Calculated properties

* monoclinic Sn₅Si₄Ge (Cm): r2SCAN meta-GGA calculated band gap 0.00 eV